Simulation summary

When intermetallic MgCe<sub>2</sub>Ni<sub>2</sub> (P4/mbm) is calculated with DFT-HSE06, the density of states within about 0.2 eV of the Fermi level is 0.825 states/eV per atom.
We ran r2SCAN+D3(BJ)-ATM on the (010) AsIn<sub>4</sub>Sb<sub>3</sub> surface (C2/m) (10.4 Å thick) and found that its density of states within about 0.2 eV of the Fermi level is 0.435 states/eV per atom.
We ran MS-B86bl on AgGeSiP3 (Cm) and found that its density of states within about 0.2 eV of the Fermi level is 0.053 states/eV per atom.
We ran DFT-PBEsol on a (10-10) film of intermetallic Mg<sub>5</sub>Bi (~8 Å thick ({11-20} of the parent hexagonal lattice), outermost Mg replaced by Cd) and found that its density of states within about 0.2 eV of the Fermi level is 0.400 states/eV per atom.